Calculated properties

Fe2Pd6Zn (#69) by DFT (r2SCAN) -> elastic tensor component C11 230 GPa, elastic tensor component C12 165 GPa, elastic tensor component C13 111 GPa, elastic tensor component C22 195 GPa, elastic tensor component C23 161 GPa, elastic tensor component C33 232 GPa
Y4GaSbTe2 (#10), 121Sb Mössbauer spectrum by r²SCAN+rVV10 -> Sb isomer shift relative to InSb 1.57 mm/s, nuclear quadrupole coupling constant of antimony -0.90 mm/s, EFG tensor eigenvalue Vzz for Sb 2.06 ×10²¹ V/m², Sb-site field-gradient asymmetry parameter 0.01